First-principles data

When Cs3MnF6 (space group I4/mmm) is calculated with r2SCAN+U, the average partial charge on cesium by Bader partitioning is 0.92 e, the average partial charge on manganese by Bader partitioning is 2.04 e and the average partial charge on fluorine by Bader partitioning is -0.80 e.

When Cd3Ce (space group Fm-3m, #225) is calculated with r2SCAN meta-GGA, the average partial charge on cerium by Bader partitioning is 1.27 e and the average partial charge on cadmium by Bader partitioning is -0.42 e.